Calculated properties

monoclinic HfO2, Ba–Cu complex (Ba_Hf–Cu_i), charge 0, spin 1/2, about C1 symmetry, nucleus: Cu with 4 O at 1.90 to 1.93 Å and 2 Hf at 2.55 to 2.56 Å, part of the defect and with the most spin
functional: HSE06
remark: transition-metal guests' couplings missed their lab check; much of the isotropic part may be the PAW potential's error; the orbital term is left out, and may be large
⁶³Cu isotropic hyperfine constant: -380 MHz